Computed values

formula & case & functional & remark & net number of Rh atoms deposited per unit area per cycle at 300 °C [atoms/nm²] & net number of Rh atoms deposited per unit area per cycle at 400 °C [atoms/nm²] \\
\hline
thermal ALD of Rh on the Rh(111) surface from alternating pulses of [RhCl(CO)$_{2}$]2 and N$_{2}$O & doses: 10 Pa for 2 s then 100 Pa for 10 s, with 5 s purges & a mean-field microkinetic model on optB88-vdW//rev-vdW-DF2 (worse than guessing on published processes) & this model missed its lab check; the model has no sink for the precursor's carbon, so any that stays limits growth; unlimited, CVD-like growth from an endless supply of gas & 4.8 & 170 \\